Compound, Symmetry, Case, Theory, D(E) averaged from about 0.4 eV below to about 0.4 eV above E_F [states/eV per atom]
PdRuLa2, Fm-3m, "neutral Pd-on-La antisite (Pd_La), 32-atom supercell", WC, 0.669
Pd4SrSi2, P4_2/mnm, -, LDA, 0.464
ZrNbRuC, P-6m2, "Ti substituting for Nb, 1 in 8", PBEsol, 0.592
AlAu3Pd, C2/m, "neutral native Au interstitial (Au_i), 30-atom supercell", r²SCAN, 0.286